When the reaction CH3OH* → CH3O* + H* on Ru(10-15) precovered with 1.8 PhEt per nm² (1.69 nm² cell, PhEt: ethylbenzene) is calculated with rev-vdW-DF2, the TS O···H distance (bond cleavage) is 1.34 Å, the magnitude of the TS imaginary frequency with the slab atoms held fixed is 1075 cm⁻¹, the Q_ads^TS (Bader, net) is -0.36 e and the ΔE_ZPE‡ for the forward reaction is -0.19 eV.